First-principles data

Q: What does G0W0+BSE give for TlInSeCl6 in I-4, No. 82 (with the lattice vectors of TlInSeBr6)?
A: The binding energy E_bind of the lowest momentum-direct exciton is 1.039 eV, the E_opt (first bright exciton) is 4.043 eV and the 589 nm refractive index with excitonic contributions included is 2.071.

Task: estimate the HSE12 result for Hf2Ru in P-3m1.
Answer: average volume per atom 18.4 Å3/atom